First-principles data

Within PBEsol, Cu2HgSnTe4 (space group I-42m) (+0.75% biaxial strain in the (001) plane) (remark: without LO-TO splitting) is found to have a maximum zone-center phonon frequency (no LO-TO splitting) of 183 1/cm.